- diamond cubic Si (Fd-3m), interstitial Mo, charge +1, spin 1/2, about C3v symmetry: DD-PBE0 on HSE06 geometries (remark: sensitive to the k-mesh) sum of Mo atomic spin populations 0.31 electrons, sum of Si atomic spin populations 0.69 electrons